Calculated properties

With DSH, we obtain for nickel at the gallium position (site 1 of 3) in monoclinic GaTe (1 in every 18 substituted) (remark: doubtful) a total spin moment per cell of 1 μ_B.

Calculations on the (100) surface of La2Al2Ge (space group Cmcm) (8.2 Å film) with DFT (PBEsol) (remark: doubtful: the cells may differ in a second way, such as a distortion that only some of them made, so their differences needn't come from the stated change) yield a mean density of states in a window of roughly ±0.2 eV centred on E_F of 0.604 states/eV per atom.

With r2SCAN meta-GGA, we obtain for Ge substituting for Fe in Cs4Fe2O5 (space group C2/c) (1 in 8) (remark: not the ground state) a unit-cell edge length a of 7.446 Å, a unit-cell parameter b of 18.16 Å, a unit-cell parameter c of 7.717 Å, an average nearest-neighbor distance at the 4-coordinate dopant site of 1.773 Å and a ΔV/V (per-atom volumes) of 0.031 %.

Calculations on a (100) slab of tetragonal PrMn₂Ge₂ (space group I4/mmm, #139) (thickness t = 3.9 Å) with PBEsol+SOC yield a net magnetic moment μ of 1.67 Bohr magnetons per atom.

With TPSS, we obtain for orthorhombic ordered Sn₀.₅Ge₀.₅O₂ (space group Pmmm, #47) (remark: doubtful: it includes the strain energy of another functional's geometry) an E_form of -1.66 eV/atom.

With r2SCAN+rVV10, we obtain for Na substituting for Si in Heusler MnCo2Si (space group Fm-3m) (1 in 8) a mean density of states in a window of roughly ±0.4 eV centred on E_F of 0.360 states/eV per atom, a spin polarisation of the electronic states near the Fermi level of 71.86 %, a total spin moment per cell of 37.02 μ_B and a maximum site-projected spin moment of 3.143 μ_B.

With r2SCAN+D3(BJ), we obtain for a neutral Zr-on-Hf antisite (site 3 of 4) in Hf4ZrSSe9 (space group P3m1) (45-atom cell) a mean radial displacement of the defect's first coordination shell (positive outward) of 0.019 Å and a maximum atomic displacement in the host lattice of 0.019 Å.

With r2SCAN meta-GGA, we obtain for the neutral selenium vacancy (next to 1 Hg and 3 Zn) in triclinic Hg₂Zn₅Se₂Te₅ (space group P1, #1) (28-atom simulation cell) a maximum atomic displacement in the host lattice of 2.535 Å.